DFT results

Within DFT (LDA), the (100) surface of Pb2SSe (Pmn21) (8.6 Å film) (remark: doubtful: it includes the strain energy of another functional's geometry) is found to have a surface energy σ of 0.42 J/m2.

A two-dimensional crystal of monoclinic Sn₃S₂Se₄ (Cm) (thickness of 2 layers) was studied in PBE+D3(BJ), where its cleavage energy Ecl equals 0.36 J/m2.

The neutral S vacancy (site 1 of 3) in trigonal ordered SnS₁.₅Se₀.₅ (P3m1) (24-atom simulation cell) was studied in PBE0@PBE, where its calculated max. energy gap near EF equals 1.716 eV and its calculated energy gap between occupied and unoccupied states equals 1.716 eV.

the (11-20) trigonal Cs₂NaBr₃ surface (P-3m1) (t_film = 9.5 Å) was studied in HSE06@PBE, where its ionization potential (IP) equals 6.38 eV.

Within HSE06+D3(BJ), the neutral S vacancy in pyrargyrite Ag₃SbS₃ (28-atom simulation cell) is found to have a calculated max. energy gap near EF of 1.562 eV and a calculated energy gap between occupied and unoccupied states of 1.562 eV. Experiment gives undoped Ag3SbS3 (pyrargyrite, R3c) an optical gap of 1.93 eV (single crystal, 300 K, synthetic crystal, absorption edge).

A sheet of Bi3SbSeTe5 (Pm) (1 layer) was studied in PBE+D3(BJ), where its calculated VBM–CBM gap equals 0.93 eV.

the (100) monoclinic MgSiO₃ surface (C2/m) (t_film = 5.2 Å) was studied in DFT-PBEsol, where its mean nearest-neighbour (NN) spacing equals 1.769 angstrom, its slab thickness d between the centres of the outermost atoms equals 3.927 angstrom and its shortest nearest-neighbor distance equals 1.634 angstrom.

Within DFT-r2SCAN, WMoGe2Si2 (Cmmm) is found to have an a-axis lattice constant of 4.625 angstrom, a b-axis lattice constant of 7.999 angstrom and a lattice constant c of 4.614 angstrom.